[PBE0-D3(BJ)//ωB97X-D3(BJ)] gas-phase ion-pair formation e⁻ + MeCN → CH2CN⁺ + H⁻ + e⁻, parent molecule: acetonitrile (remark: not checked against measurements): 0 K thermochemical limit for the reaction = 13.71 eV
[r²SCAN+rVV10] Au adatom on free-standing 1H-MoSe2 monolayer with a MoSe_6 vacancy, one Mo removed with all six nearest Se (remark: not checked against measurements; the empty opening is metastable; the atom falls into the opening, which then holds it; leaving the opening costs more): activation energy for penetration of the sheet from the site where it lands = 0.00 eV
[r²SCAN ΔSCF on HSE06 geometries] SiO2/Si(001), O atom (bonded to 1 H at 0.98 Å and 1 Si at 1.60 Å with an angle of 122°; 3.2 Å from the defect's centre; 3.9 Å into the amorphous SiO2 from the interface) at a Si dangling bond (backed by three O) with added NH2 (charge 0; 2.7 Å into the amorphous SiO2 from the interface) in a stack (remark: atoms' shifts narrowly missed their lab check; one small model of the interface): O 1s chemical shift from the average binding energy in the bulk-like region of the amorphous SiO2 in the absence of the defect = -0.58 eV
[r²SCAN on rescaled RPBE geometries] Ni [Fm-3m], He migration by the interstitial mechanism, ferromagnetic (remark: not checked against measurements; this functional tends to overestimate metals' moments): 3D migration energy barrier Em without zero-point correction = 0.19 eV, ZPE-corrected 3D migration barrier (ZPE from RPBE) = 0.17 eV